Calculated properties

isolated neutral Nb–Tl atom pair, ΔE = E_pair − ΣE_atom, lowest electronic state identified / scalar-relativistic MP2 (remark: not checked against measurements) / E_int at R = 1 Å: 282.2 eV
formation of cyclo[C(CHCH)CHCHCHCHCH]* and H* from cyclo[C(CHCH2)CHCHCHCHCH]* on the Mo(110) facet / rev-vdW-DF2 (remark: this method missed its lab check) / activation energy (Ea) relative to the adsorbed reactant state: 0.62 eV / TS energy vs. gas-phase reactant: -3.42 eV